Simulation summary

1. Ca2NbN3 [Cmce]: r²SCAN nearest neighbours (Nb–N) 1.89 Å, nearest neighbours (Ca–N) 2.37 Å